| Crystal | System | Method | Remark | Result |
|---|---|---|---|---|
| one Cd adatom on free-standing monolayer 1T-PtSe2 with one Pt vacancy | TS for passing through the sheet | r²SCAN+rVV10 | - | height above the sheet's mid-plane -1.47 Å; Bader charge of Cd 0.68 e; Hirshfeld moment of Cd 0.00 μB; net spin moment 0.0 μB; shortest Cd-Se distance 2.60 Å; shortest Cd-Pt distance 2.63 Å |
| Ca adatom on free-standing O-doped 1H-WSe2 monolayer (one upper-face Se replaced by O) | binding site reached from above the sheet | r²SCAN+rVV10 | this method missed its lab check | height above the sheet's mid-plane 3.12 Å |
| single Cd atom on free-standing ML 1H-WS2 with an in-plane S divacancy, both vacancies in the top face at adjacent sites | TS for passing through the sheet | r²SCAN+rVV10 | - | height above the sheet's mid-plane -0.02 Å; Bader charge of Cd 0.34 e; Hirshfeld moment of Cd 0.00 μB; net spin moment 0.0 μB; shortest Cd-S distance 2.48 Å; shortest Cd-W distance 2.56 Å |
| Pb adatom on free-standing O-doped 1H-TaS2 monolayer (one upper-face S replaced by O) | binding site reached from above the sheet | rev-vdW-DF2 | the same calculation in r2SCAN+rVV10 missed its lab check | height above the sheet's mid-plane 3.09 Å |
| Cs adatom on free-standing O-doped 1H-TaS2 monolayer (one upper-face S replaced by O) | binding site reached from above the sheet | rev-vdW-DF2 | the same calculation in r2SCAN+rVV10 missed its lab check | height above the sheet's mid-plane 3.86 Å |
| C/1H-MoS2 (one C atom, free-standing monolayer, one top-side V_S) | incident from below, resting where it lands | r²SCAN+rVV10 | bonds of the sheet break open | height above the sheet's mid-plane -1.44 Å; Bader charge of C -0.53 e; magnetic moment in the PAW sphere of C 0.00 μB; shortest distance from the guest C to the sheet's S 1.78 Å; shortest distance from the guest C to the sheet's Mo 2.00 Å; largest displacement of an atom of the sheet 0.68 Å |